Computed values

With HSE06+D3, we obtain for trigonal Mg2SrN2 in #164 a formation enthalpy of -0.90 eV atom⁻¹.
Calculations on hexagonal Bi2CoGd6 in #189 with r2SCAN meta-GGA yield a formation enthalpy of -0.56 eV atom⁻¹.
With DFT (PBE), we obtain for rhombohedral Fe4CrTaGe2 in #166 a mean atomic volume of 12.3 Å³/atom.
With rev-vdW-DF2, we obtain for monoclinic C2N4S2 in #12 a formation enthalpy of 0.34 eV atom⁻¹.
With r2SCAN meta-GGA, we obtain for Hf4Re3Co in Im-3m a largest atom-resolved magnetic moment of 1.29 μ_B, a magnetic polarization J of 0.00 T, an absolute value of the spin polarization at EF of 0.0 % and an E(lowest non-FM order) − E(FM) of -28 meV per magnetic atom.
Calculations on monoclinic Hg4YNaO4 in #15 with r2SCAN meta-GGA yield a D_calc of 9.10 g/cc and a crystal binding energy relative to isolated atoms of 3.24 eV atom⁻¹.
With an optimally tuned hybrid (PBE-based), we obtain for tetragonal lithium lutetium fluoride a tuned short-range exact-exchange mixing parameter of 45.0 % and a Wannier spread Ω of the orbital used for tuning of 0.58 Å².
With r2SCAN meta-GGA, we obtain for triclinic Ni2CuTeO6 in #2 a D_calc of 6.41 g/cc, an E_compound − E_competing phases of 20 meV per atom and a crystal binding energy relative to isolated atoms of 4.31 eV atom⁻¹.